Formula; Space group; Case; Method; Result
triclinic Os2Sb2TeS; P-1, triclinic; -1.2% uniaxial strain parallel to [010]; r2SCAN meta-GGA; "first-shell Os bond distance (max.) 2.898 Å; mean transverse normal strain 0.267 %"
orthorhombic Al4OsLa; Pmma, orthorhombic; (010)-plane biaxial strain: -1.2%; r2SCAN meta-GGA; "first-shell Os bond distance (max.) 2.673 Å; strain perpendicular to the (010) plane 0.744 %"